DFT results

Formula & Case & Method & Remark & Result \\
\hline
short-circuited Mo(110)/Hf0.5Zr0.5O2(001)/Mo(110) capacitor with a polar Pca2_1 film & 8 cation planes thick, ordered alloy, bcc Mo strained to fit the film, abrupt single-domain model, polarization counted from cubic fluorite, with Al in place of the metal of the electrode's first plane at its top interface, polarized toward the top interface, at the interface that the polarization points toward & r²SCAN+rVV10 & not checked against measurements & areal density of O(film)–Al(electrode) contacts 7.6 per nm²; minimum distance between O in the film and Al in the electrode 1.77 Å; interatomic distance averaged over O(film)···Al(electrode) contacts 1.81 Å; areal density of Hf(film)–Al(electrode) contacts 12.6 per nm²; minimum distance between Hf in the film and Al in the electrode 2.80 Å; interatomic distance averaged over Hf(film)···Al(electrode) contacts 3.20 Å \\
tetragonal P4mm PbZr0.5Ti0.5O3(001) ferroelectric capacitor with Al(001) electrodes under short-circuit boundary conditions & 16 cation planes thick, ending in (Zr,Ti)O2 below and PbO above, ordered alloy, fcc Al strained to fit the film, abrupt single-domain model, polarized toward the top interface, at the interface that the polarization points away from & r²SCAN+rVV10 & not checked against measurements; an electrode reconstructed & areal density of O(film)–Al(electrode) contacts 12.6 per nm²; minimum distance between O in the film and Al in the electrode 1.85 Å; interatomic distance averaged over O(film)···Al(electrode) contacts 1.85 Å; areal density of Zr(film)–Al(electrode) contacts 12.6 per nm²; minimum distance between Zr in the film and Al in the electrode 2.98 Å; interatomic distance averaged over Zr(film)···Al(electrode) contacts 3.07 Å \\